Simulation summary

formula  case  functional  remark  activation barrier with respect to the separately adsorbed reactants [eV]
reaction Ir(hfac)* + H* → Ir* + Hhfac* on Ir(211)  Hhfac: hexafluoroacetylacetone (enol), hfac: hexafluoroacetylacetonate  RPBE//rev-vdW-DF2  the saddle is only one stage's, and another may be higher; DFT didn't follow the whole path  1.60